Computed values

At the LAK level, the point defect O_i^{0} in scheelite-type YVO4 [I41/a, tetragonal] (vs. pure elements, 24 atoms/cell) (remark: doubtful: it includes the strain energy of another functional's geometry) shows a formation energy of 1.96 eV.
According to r²SCAN-L, the point defect Tl_Ac^{0} in AcYTl2Se4 [P2/m, monoclinic] (vs. pure elements, 32 atoms/cell) (remark: doubtful: it includes the strain energy of another functional's geometry) has a formation energy of 5.40 eV.
According to GGA-PBEsol, the point defect H_i^{0} in TiGa [P-1, triclinic] (32-atom cell, Ti-rich growth conditions) (remark: doubtful: it relaxed to a cell whose proportions differ from the given one's by over 8%) has a formation energy of -0.68 eV.
According to GGA-PBEsol, a neutral Yb-on-Zn antisite (site 1 of 3) in YbZn11 [I41/amd] (24-atom cell, Yb-rich) has a formation energy of 0.02 eV.
At the LDA level, the point defect v_Cl^{0} (4-fold site) in KNa2SbCl6 [R3, rhombohedral] (vs. pure elements, 30 atoms/cell) (remark: doubtful: it includes the strain energy of another functional's geometry) shows a formation energy of 3.43 eV.
At the r²SCAN level, the point defect Ni_Sn^{0} in Ni7Sn [Fm-3m, cubic] (32-atom cell, Sn-rich growth conditions) shows a formation energy of 0.27 eV.
According to r²SCAN, a neutral C interstitial in HfZrCTe [P63mc] (32-atom cell, from the pure elements) has a formation energy of 1.95 eV.
At the r²SCAN+rVV10 level, a neutral Hf vacancy (next to 5 Co, 7 Cr and 4 Hf) in HfCrCo [Amm2] (36-atom cell, from the pure elements) (remark: doubtful: it includes the strain energy of another functional's geometry) shows a formation energy of 3.89 eV.
At the optB86b-vdW level, a neutral Pd-on-Te antisite in Pd7Te [Fm-3m] (32-atom cell, Te-rich) (remark: doubtful: it includes the strain energy of another functional's geometry) shows a formation energy of 0.80 eV.
At the MS0 level, a neutral Cs interstitial in CsFeMo2O8 [P-3] (36-atom cell, from the pure elements) (remark: not the ground state; doubtful: it includes the strain energy of another functional's geometry) shows a formation energy of -1.29 eV.
At the WC level, the point defect v_Y^{0} (next to 2 Sn and 4 Te) in Y5SnTe4 [I4/m, tetragonal] (vs. pure elements, 30 atoms/cell) (remark: doubtful: it includes the strain energy of another functional's geometry) shows a formation energy of 1.98 eV.
At the MACE-MPA-0 (machine-learned potential) level, the point defect Pt_Ge^{0} in Pt5PdGe2Si [Cm, monoclinic] (vs. pure elements, 27 atoms/cell) shows a formation energy of 1.16 eV.
At the MACE-MPA-0 (machine-learned potential) level, the point defect Ag_Y^{0} in Mg3Y3AgCuZn [P-6, hexagonal] (vs. pure elements, 27 atoms/cell) shows a formation energy of 1.08 eV.
At the GGA-PBEsol level, the point defect v_Ga^{0} (site 4 of 6) in Ga3AlN3P [P3m1, trigonal] (vs. pure elements, 48 atoms/cell) shows a formation energy of 5.40 eV.
At the r²SCAN level, the point defect P_Mn^{0} in BaMnP2O7 [P-1, triclinic] (vs. pure elements, 44 atoms/cell) shows a formation energy of 4.56 eV.
According to GGA-PBEsol, the point defect K_i^{0} in K5PdO2Br [P4/mmm, tetragonal] (vs. pure elements, 36 atoms/cell) has a formation energy of 0.91 eV.
According to GGA-PBEsol, the point defect v_Se^{0} (next to 2 Bi, 2 Se and 3 Sr) in SrAuBiSe3 [P21/m, monoclinic] (vs. pure elements, 24 atoms/cell) has a formation energy of 1.88 eV.
According to GGA-PBEsol, the point defect Sc_Ga^{0} in Sc3GaN4 [Cmmm, orthorhombic] (vs. pure elements, 32 atoms/cell) has a formation energy of -4.00 eV.
According to HSE06, a neutral H interstitial in GaAl6As6Sb [R3m] (42-atom cell, from the pure elements) (remark: doubtful: it includes the strain energy of another functional's geometry) has a formation energy of 2.28 eV.
At the GGA-PBEsol level, the point defect v_Nb^{0} (site 2 of 2) in Nb6O [C2/m, monoclinic] (28-atom cell, Nb-rich growth conditions) shows a formation energy of 3.18 eV.
At the HSE06 level, the point defect v_Al^{0} in Sc3InAl2N6 [C2/m, monoclinic] (vs. pure elements, 36 atoms/cell) (remark: doubtful: it includes the strain energy of another functional's geometry) shows a formation energy of 9.42 eV.
According to GGA-PBEsol, the point defect v_Mg^{0} (site 2 of 2) in MgCdZnSe3 [P3m1, trigonal] (vs. pure elements, 48 atoms/cell) has a formation energy of 4.65 eV.
At the SevenNet-l3i5 (machine-learned potential) level, a neutral Yb interstitial in YbPdBi [F-43m] (24-atom cell, from the pure elements) shows a formation energy of -1.03 eV.
At the SevenNet-0 (machine-learned potential) level, the point defect v_Ta^{0} (site 1 of 2) in HfTa2TiO8 [Cm, monoclinic] (vs. pure elements, 36 atoms/cell) shows a formation energy of 0.65 eV.